When a (011)-oriented monoclinic CrGdSc22Se24Te12 surface [Pm, monoclinic] is calculated with r2SCAN+rVV10 (remark: may be polar), the surface energy is 0.64 J/m2.
We ran r2SCAN+rVV10 on monoclinic GdGe30LiSe8Te24 [Cm, monoclinic] and found that its energy of formation is -0.17 eV/atom.
We ran HSE06 on rhombohedral AsCdLaO [R-3m, rhombohedral] and found that its computed band gap is 1.64 eV.
When tetragonal Ga4In4S17Zn5 [I-4, tetragonal] is calculated with r2SCAN+rVV10, the density is 4.07 g/cm³, the energy above competing phases is 44 meV/atom and the cohesive energy is 3.61 eV/atom.
We ran r²SCAN on Sc2CoGe6 [Amm2] and found that its shear modulus is 57 GPa and its Young's modulus is 142 GPa.
We ran r²SCAN on hexagonal CsHf2Te3 [P-6m2, hexagonal] and found that its density is 7.41 g/cm³, its energy above competing phases is 153 meV/atom, its cohesive energy is 4.25 eV/atom and its states at Fermi level is 0.45 per eV per atom.
We ran r²SCAN on the (001) surface of CaTi4O6 [Cmcm] and found that its work function is 2.15 eV.
We ran HSE06 on orthorhombic Al2As4BeSn [Pmn21, orthorhombic] and found that its computed least direct gap is 1.64 eV.
We ran r²SCAN on a (001)-oriented tetragonal As2PaY surface [P4/nmm, tetragonal] (slab: large) and found that its adsorption energy of H by r2SCAN is 0.74 eV, its adsorption energy of CO by r2SCAN is -0.73 eV and its adsorption energy of H less that of CO by r2SCAN is 1.47 eV.
We ran r²SCAN on orthorhombic CaCoLa2 [Pnma, orthorhombic] and found that its bulk modulus is 24 GPa.
When orthorhombic BeSiY2 [Amm2, orthorhombic] is calculated with r²SCAN, the net moment is 0.20 μB/atom.
When PtGa [P63/mmc] is calculated with r²SCAN, the density is 13.56 g/cm³, the energy above competing phases is 119 meV/atom, the cohesive energy is 4.85 eV/atom and the states at Fermi level is 0.23 per eV per atom.
When triclinic Ag4Ga4Mg7PbSe16 [P1, triclinic] is calculated with HSEsol, the energy of formation is -0.88 eV/atom.
When monoclinic C2N3Ti8 [C2/m, monoclinic] is calculated with r²SCAN, the shear modulus is 111 GPa and the Young's modulus is 279 GPa.
When epsilon-Fe2N-type CW2 is calculated with r²SCAN, the net moment is 0.00 μB/atom.
We ran r2SCAN+rVV10 on orthorhombic HfNORb [Pbca, orthorhombic] and found that its volume is 19.7 Å³/atom.
We ran r²SCAN on KAg3O4 [Pm-3n] and found that its density is 6.61 g/cm³, its energy above competing phases is 25 meV/atom, its cohesive energy is 3.05 eV/atom and its states at Fermi level is 0.39 per eV per atom.
We ran r²SCAN on monoclinic BiLi2O6Sb [P2/c, monoclinic] and found that its net moment is 0.00 μB/atom.
When orthorhombic B3CuO5 [P212121, orthorhombic] is calculated with r²SCAN, the hole self-trapping energy is 0.70 eV and the depth of the self-trapped hole's level is 1.50 eV.
When a (100)-oriented Ruddlesden-Popper Ba2O4Pb surface [I4/mmm, tetragonal] is calculated with r²SCAN, the surface energy is 0.79 J/m2.
When orthorhombic CrMoO4 [Cmmm, orthorhombic] is calculated with r2SCAN+U, the volume is 10.6 Å³/atom.
We ran HSE06 on cubic Au4Sn4Zr3 [P-43m, cubic] and found that its computed least direct gap is 0.97 eV and its computed band gap with spin-orbit coupling is 0.65 eV.
When orthorhombic N2OSi2 [Imm2, orthorhombic] is calculated with HSE06, the computed least direct gap is 6.41 eV.
When trigonal Ga2InSe3 [P-31m, trigonal] is calculated with HSE06, the computed band gap is 1.08 eV.